According to SevenNet-0 (machine-learned potential), HfTiTa2N4 [P2/m] has an energy of formation of -1.40 eV/atom. According to DFT (PBEsol), lanthanum yttriate [P3m1, #156] has a computed band gap of 3.95 eV. At the PBE0@PBE level, an isolated sheet of indium(II) sulfide (2L, θ = 180°, S atop S) shows a computed smallest direct gap of 3.008 eV. At the DFT (PBEsol) level, Pd2SnPtTe4 [Pm, #6] (superlattice, 1/1 stacking) shows a volume of 23.5 Å³/atom. According to DFT-LDA, PdNiSiGe [Pm] (1 + 1 superlattice) has a density of states within about 0.4 eV of the Fermi level of 0.311 states/eV per atom. At the DFT (PBEsol) level, NbWAl10 [P321, #150] (superlattice, 2/2 stacking) shows an energy of formation of -0.19 eV/atom. According to MACE-MPA-0 (machine-learned potential), Ta2Nb4C3N3 [Pm] (1 + 1 superlattice) has a bulk modulus of 328 GPa. At the r2SCAN meta-GGA level, vacancy-ordered double perovskite cesium hexabromostannate(IV) shows a density of 4.336 g/cm³, a mean distance to the nearest neighbour of 2.909 Å, a lattice constant a of 10.98 Å and a mean distance from Br to its nearest neighbour of 2.630 Å. When Cs2SnBr6 (Fm-3m) is measured, a = 10.79 Å (J1_1 (K2PtCl6 type), diffraction).